Simulation summary

Task: estimate the r2SCAN on r2SCAN+rVV10 geometries result for a C atom (in a molecule with no bond to the surface; bonded to 2 H, C and Ru; one of 2 alike) of intact adsorbed tricarbonyl(2,3-dimethylbutadiene)ruthenium on amorphous Al2O3 with 7.2 OH per nm² (coverage 0.90 per nm²) (remark: one small patch, and a learned potential made the glass; the surface is metastable, as it has a lower form).
Answer: Bader charge of C (ground state) -0.13 e, Bader charge of C (with the core hole, counting its charge) -1.22 e and adsorbate's gain of Bader electrons with the core hole (which overstates the charge transfer) 0.06